Calculated properties

- monoclinic hafnia, Ir_Hf defect, net spin 1 μB at charge 0 and 0 μB at charge -1: HISS (remark: such values missed their lab check) vertical emission energy for radiative capture of an electron by the defect in charge state 0 2.55 eV, optical ionization energy (vertical) for electron detrapping from charge -1 4.38 eV